First-principles data

amorphous Si₀.₅₉Al₀.₄₁O₁.₂₆N₀.₃₆; a learned potential; specific mass: 2.655 g/cc; number density (ρ_N): 79.265 atoms/nm³; average cation CN: 4.094